Calculated properties

Calculations on BeHg2O3 (Imm2) with MACE-MPA-0+D3(BJ) (machine-learned potential) yield a G_VRH of 27.35 GPa, an E_Hill of 76.14 GPa, a Poisson's ratio νH in the Hill approximation of 0.392, a polycrystalline longitudinal elastic wave velocity vl of 3.989 km s⁻¹, a S-wave velocity of the polycrystalline material of 1.682 km s⁻¹ and a Debye temperature from elastic constants of 240.1 K.
With HSE03, we obtain for TiAg3 (P63/mmc) (remark: doubtful) an atomic volume of 17.8 A^3/atom.